## pristine NiSi(010) in the Pnma setting, where b is the smallest lattice parameter, reaction MoCl5 → MoCl4* + Cl* at a full inhibitor layer of aniline (bound by aniline → C6H6N* + H*; 2.7 per nm²), less one molecule per cell,, 1.13 nm² slab cell, gas phase at 10 Pa
transition-state theory on rev-vdW-DF2//r2SCAN+rVV10 results
remark: not checked against measurements; an upper limit; other bonds change too; the slab has a lower form; with estimated vibrations
log10 of the net rate per site in s⁻¹ at 250 °C, ignoring competing reactions: 4.1
log10 of the net rate per site in s⁻¹ at 400 °C, ignoring competing reactions: 4.1
log10 of the net rate per site in s⁻¹ at 550 °C, ignoring competing reactions: 4.0

## Ru (P63/mmc), free-standing 0.8 nm diameter [2-1-10] nanowire, 10 atoms per repeat, 300 K, current along the wire
PBEsol on rescaled r2SCAN geometries results
remark: not checked against measurements; functionals differ widely on its moments
ballistic conductance Gb: 9.28 G₀
G_ballistic/A: 1.45 ×10¹⁵ S/m²
ballistic conductance per unit area normalised by its bulk value: 0.989
electrical conductivity normalized to the bulk value for the same constant relaxation time: 0.499

## a-InGaZnO₄ (low density, 5.53 g/cc), O atom (bonded to 1 In, 1 Ga and 1 Zn at 1.85 to 2.14 Å), pristine, quenched model 3
r2SCAN with semicore states results
remark: such values missed their lab check; a learned potential made the glass
oxygen-17 quadrupolar coupling C_Q: 5.25 MHz

## amorphous Al2O3 with 7.2 OH per nm², reaction O-H* + MoO2Cl2 → O-MoO2Cl* + HCl at a full inhibitor layer of iodoethane (bound by EtI + H* → C2H5* + HI; 4.5 per nm²), less one molecule per cell,, 1.11 nm² cell, gas at 10 Pa
transition-state theory on HSE06-D3(BJ)//r2SCAN+rVV10 results
remark: not checked against measurements; one patch of a glass that a learned potential made; the slab has a lower form; with estimated vibrations
log10 of the net rate per site in s⁻¹ at 250 °C, ignoring competing reactions: 3.4
log10 of the net rate per site in s⁻¹ at 400 °C, ignoring competing reactions: 2.5
log10 of the net rate per site in s⁻¹ at 550 °C, ignoring competing reactions: 1.9

## aluminium nitride (AlN), silver substituting for aluminum, net charge -2 e
r2SCAN + T-matrix results
remark: not checked against measurements; the defect's scattering is probably a little low; a weak resonance can come from the cell's size
ν_res for phonon scattering: 2.5 THz

## S substituting for Mo at the coincidence interface of tetragonal MoSi2(110) with bcc Ta(110), 1 solute per 1.06 nm², 3:7 surface unit cell match, twist angle 24.7°, Ta strain 1.4% and -3.1%
PBEsol results
remark: the same calculation in r2SCAN missed its lab check; an idealized interface, with no sites tried inside the Ta; the conductor would break within itself first
Δ(2γ_int) per solute atom in the Rice-Wang model, solute on the MoSi₂ fracture surface (negative = embrittling): -3.16 eV

## nitrogen-on-oxygen substitutional defect in amorphous indium-gallium-zinc oxide (In:Ga:Zn molar ratio of 5:1:6)
HSE06 results
remark: a learned potential made the glass; not checked against measurements, and a related check on crystals missed
standard deviation of the (+1/-1) charge transition level over sites: 0.31 eV
standard deviation of ε(+1/-1) − E_VBM across sites: 0.31 eV

## an isolated pair of neutral Mg and Pb atoms, lowest electronic state found, spin-unrestricted
scalar-relativistic r2SCAN results
S² expectation value at an internuclear distance of 2 Å: 2.11
S² expectation value at an internuclear distance of 2.2 Å: 2.13
S² expectation value at an internuclear distance of 2.4 Å: 2.14
S² expectation value at an internuclear distance of 2.6 Å: 2.14

## baddeleyite-type hafnium(IV) oxide, beryllium substituting for hafnium, total magnetic moment 0 μB for q = 0 and 1 μB for q = -1, metastable configuration at q = 0
DD-r2SCAN results
remark: it has rearranged away from the named sites; the same atoms are lower as another defect; one charge is never the lowest (negative U)
acceptor level (−1/0) above Ev: 1.37 eV
acceptor level (−1/0) below Ec: 5.21 eV

## zinc monoxide (ZnO), phosphorus substituting for oxygen
HSE06 results
remark: not checked against measurements
ZPL energy for hole capture by the -1 charge state: 1.74 eV
relaxation energy E_rel (hole capture, initial charge -1): 0.59 eV
mean phonon energy ħω for hole capture at q = -1: 53 meV
lower bound on the electron–phonon coupling strength (Huang–Rhys S) for hole capture at defect charge -1: 11.1
classical energy barrier for hole capture by multiphonon emission at charge -1: 0.57 eV
peak emission energy Eem for hole capture at charge -1 (if radiative): 1.15 eV

## Tl interstitial in hydrogenated amorphous silicon nitride (a-SiN:H, 20 at.% H), charge 0 e, most stable site in each amorphous cell, cell-averaged
r2SCAN results
remark: not checked against measurements; the glass is a bond-switching model; the guest binds to a flaw of the glass in some cells
solution energy with bulk thallium as the reference state: 1.70 eV
solution energy relative to an isolated Tl atom: -0.38 eV

## amorphous In₃GaZn₂O₈ with an amorphous HfO₂ overlayer, model's 4 O atoms bonded to two Hf and one In in the amorphous HfO2 in a stack
PBEsol on HSE06 geometries results
remark: atoms' shifts narrowly missed their lab check; one small model of the interface; includes this model's interface dipole
mean initial-state ΔBE(O 1s) relative to the a-In₃GaZn₂O₈ interior average: -0.46 eV
minimum initial-state O 1s core-level shift relative to the mean line inside the amorphous In₃GaZn₂O₈: -0.62 eV
max. initial-state O 1s BE shift (vs. mean BE inside the a-In₃GaZn₂O₈): -0.29 eV